First-principles data

Compound; Space group; Theory; Result
La2PtAg; P21/m; DFT (r2SCAN); "imaginary dielectric function ε_2 (interband only) at 0.5 eV 66; imaginary dielectric function ε_2 (interband only) at 0.75 eV 38; imaginary dielectric function ε_2 (interband only) at 1 eV 31; imaginary dielectric function ε_2 (interband only) at 1.25 eV 22; imaginary dielectric function ε_2 (interband only) at 1.5 eV 17; imaginary dielectric function ε_2 (interband only) at 2 eV 10"
Pd8GeSb2; Immm; DFT (r2SCAN); "imaginary dielectric function ε_2 (interband only) at 3 eV 10; imaginary dielectric function ε_2 (interband only) at 5 eV 6.6"
Zn4Pt5W; P4/mmm; DFT (r2SCAN); "imaginary dielectric function ε_2 (interband only) at 3 eV 11; imaginary dielectric function ε_2 (interband only) at 5 eV 7.7"
Zr2TcRu; Fm-3m; DFT (r2SCAN); "imaginary dielectric function ε_2 (interband only) at 0.5 eV 13; imaginary dielectric function ε_2 (interband only) at 0.75 eV 9.8; imaginary dielectric function ε_2 (interband only) at 1 eV 10; imaginary dielectric function ε_2 (interband only) at 1.25 eV 10; imaginary dielectric function ε_2 (interband only) at 1.5 eV 11; imaginary dielectric function ε_2 (interband only) at 2 eV 25"
Zr3PN6; Cmc21; DFT (r2SCAN); "imaginary dielectric function ε_2 (interband only) at 0.5 eV 6.9; imaginary dielectric function ε_2 (interband only) at 0.75 eV 4.2; imaginary dielectric function ε_2 (interband only) at 1 eV 4.0; imaginary dielectric function ε_2 (interband only) at 1.25 eV 3.4; imaginary dielectric function ε_2 (interband only) at 1.5 eV 2.5; imaginary dielectric function ε_2 (interband only) at 2 eV 1.7"
Sr2GaAl7; P-4m2; DFT (r2SCAN); "imaginary dielectric function ε_2 (interband only) at 3 eV 22; imaginary dielectric function ε_2 (interband only) at 5 eV 3.8"
GaYLaSi; Amm2; DFT (r2SCAN); "imaginary dielectric function ε_2 (interband only) at 3 eV 15; imaginary dielectric function ε_2 (interband only) at 5 eV 8.0"
IrO2; Pa-3; DFT (r2SCAN); "imaginary dielectric function ε_2 (interband only) at 3 eV 3.1; imaginary dielectric function ε_2 (interband only) at 5 eV 5.4"
AuPd14Sc; P4/mmm; DFT (r2SCAN); "imaginary dielectric function ε_2 (interband only) at 3 eV 12; imaginary dielectric function ε_2 (interband only) at 5 eV 5.8"
NbAuBi; I4/mmm; DFT (r2SCAN); "imaginary dielectric function ε_2 (interband only) at 3 eV 21; imaginary dielectric function ε_2 (interband only) at 5 eV 9.5"
LaMg4Cu2; P42/mnm; DFT (r2SCAN); "imaginary dielectric function ε_2 (interband only) at 0.5 eV 97; imaginary dielectric function ε_2 (interband only) at 0.75 eV 72; imaginary dielectric function ε_2 (interband only) at 1 eV 46; imaginary dielectric function ε_2 (interband only) at 1.25 eV 33; imaginary dielectric function ε_2 (interband only) at 1.5 eV 29; imaginary dielectric function ε_2 (interband only) at 2 eV 22"
SnHf3; P63/mmc; DFT (r2SCAN); "imaginary dielectric function ε_2 (interband only) at 0.5 eV 58; imaginary dielectric function ε_2 (interband only) at 0.75 eV 50; imaginary dielectric function ε_2 (interband only) at 1 eV 36; imaginary dielectric function ε_2 (interband only) at 1.25 eV 38; imaginary dielectric function ε_2 (interband only) at 1.5 eV 30; imaginary dielectric function ε_2 (interband only) at 2 eV 18"
Y4GeAsS2; P2/m; DFT (r2SCAN); "imaginary dielectric function ε_2 (interband only) at 3 eV 7.8; imaginary dielectric function ε_2 (interband only) at 5 eV 7.1"
Sc4CBr4Cl; C2/m; r2SCAN+rVV10; "imaginary dielectric function ε_2 (interband only) at 3 eV 2.3; imaginary dielectric function ε_2 (interband only) at 5 eV 4.0"
Zn5PtZr; P4/mmm; DFT (r2SCAN); "imaginary dielectric function ε_2 (interband only) at 0.5 eV 39; imaginary dielectric function ε_2 (interband only) at 0.75 eV 33; imaginary dielectric function ε_2 (interband only) at 1 eV 22; imaginary dielectric function ε_2 (interband only) at 1.25 eV 16; imaginary dielectric function ε_2 (interband only) at 1.5 eV 16; imaginary dielectric function ε_2 (interband only) at 2 eV 13"
SnCu6Y12; Im-3; DFT (r2SCAN); "imaginary dielectric function ε_2 (interband only) at 0.5 eV 57; imaginary dielectric function ε_2 (interband only) at 0.75 eV 45; imaginary dielectric function ε_2 (interband only) at 1 eV 36; imaginary dielectric function ε_2 (interband only) at 1.25 eV 27; imaginary dielectric function ε_2 (interband only) at 1.5 eV 23; imaginary dielectric function ε_2 (interband only) at 2 eV 18"
Pd4Sr3Sb4; Pmmm; r2SCAN+rVV10; "imaginary dielectric function ε_2 (interband only) at 0.5 eV 34; imaginary dielectric function ε_2 (interband only) at 0.75 eV 20; imaginary dielectric function ε_2 (interband only) at 1 eV 16; imaginary dielectric function ε_2 (interband only) at 1.25 eV 13; imaginary dielectric function ε_2 (interband only) at 1.5 eV 12; imaginary dielectric function ε_2 (interband only) at 2 eV 10"
SnCu2Y; P63/mmc; DFT (r2SCAN); "imaginary dielectric function ε_2 (interband only) at 3 eV 19; imaginary dielectric function ε_2 (interband only) at 5 eV 8.3"
Al2AgTa; P4/mmm; DFT (r2SCAN); "imaginary dielectric function ε_2 (interband only) at 0.5 eV 24; imaginary dielectric function ε_2 (interband only) at 0.75 eV 21; imaginary dielectric function ε_2 (interband only) at 1 eV 16; imaginary dielectric function ε_2 (interband only) at 1.25 eV 14; imaginary dielectric function ε_2 (interband only) at 1.5 eV 16; imaginary dielectric function ε_2 (interband only) at 2 eV 14"
Au6Cu5Pd; Immm; DFT (r2SCAN); "imaginary dielectric function ε_2 (interband only) at 0.5 eV 61; imaginary dielectric function ε_2 (interband only) at 0.75 eV 18; imaginary dielectric function ε_2 (interband only) at 1 eV 8.3; imaginary dielectric function ε_2 (interband only) at 1.25 eV 5.9; imaginary dielectric function ε_2 (interband only) at 1.5 eV 7.5; imaginary dielectric function ε_2 (interband only) at 2 eV 10"
NbCu2Zn; P4/mmm; DFT (r2SCAN); "imaginary dielectric function ε_2 (interband only) at 0.5 eV 73; imaginary dielectric function ε_2 (interband only) at 0.75 eV 40; imaginary dielectric function ε_2 (interband only) at 1 eV 24; imaginary dielectric function ε_2 (interband only) at 1.25 eV 16; imaginary dielectric function ε_2 (interband only) at 1.5 eV 12; imaginary dielectric function ε_2 (interband only) at 2 eV 10"
Au2PtMg3La3; P-62m; DFT (r2SCAN); "imaginary dielectric function ε_2 (interband only) at 0.5 eV 79; imaginary dielectric function ε_2 (interband only) at 0.75 eV 48; imaginary dielectric function ε_2 (interband only) at 1 eV 27; imaginary dielectric function ε_2 (interband only) at 1.25 eV 19; imaginary dielectric function ε_2 (interband only) at 1.5 eV 21; imaginary dielectric function ε_2 (interband only) at 2 eV 14"
Zn3NpP3; P63/mmc; DFT (r2SCAN); "imaginary dielectric function ε_2 (interband only) at 3 eV 15; imaginary dielectric function ε_2 (interband only) at 5 eV 13"
Ga5Pd3Ca; Cmcm; DFT (r2SCAN); "imaginary dielectric function ε_2 (interband only) at 0.5 eV 71; imaginary dielectric function ε_2 (interband only) at 0.75 eV 58; imaginary dielectric function ε_2 (interband only) at 1 eV 46; imaginary dielectric function ε_2 (interband only) at 1.25 eV 35; imaginary dielectric function ε_2 (interband only) at 1.5 eV 25; imaginary dielectric function ε_2 (interband only) at 2 eV 15"